AgPtGa8 (C222) was studied in LDA (remark: doubtful: it includes the strain energy of another functional's geometry), where its ΔH<sub>mix</sub> relative to PtGa<sub>4</sub> (Ccce) and AgGa<sub>4</sub> (Ccce) equals 3.869 meV per atom.